DFT results

1. monoclinic K2InBr5 in C2, No. 5: r²SCAN (remark: without LO-TO splitting) highest Γ-point phonon frequency 214 cm⁻¹
2. ScZr2Al in I-4m2: optPBE-vdW calculated band gap 0.00 eV
3. hexagonal SnCo3Ge2 in P6/mmm, No. 191: HSE06 (remark: doubtful: it includes the strain energy of another functional's geometry) formation energy 0.03 eV atom⁻¹
4. tetragonal Ba2HfZrO6 in P4/mmm, No. 123, (001) biaxial strain, ε∥ = -2.4%, ε⊥ = 0: HLE17 calculated band gap 3.86 eV
5. rhombohedral InAlPSb in R3m, No. 160: r²SCAN average volume per atom 27.5 A^3/atom
6. 3R-tantalum disulphide, (0001) in-plane biaxial strain of -2%: rVV10 min. optical phonon freq. at Γ (imag. as negative) 223.4 cm⁻¹
7. orthorhombic Be2HgSSe2 in Cmc2_1, No. 36: PBEsol calculated lowest direct band-gap energy E_dir 1.893 eV
8. monoclinic VNi5 in C2/m, No. 12, +1.5% uniaxial strain parallel to [001]: r²SCAN average volume per atom 10.8 A^3/atom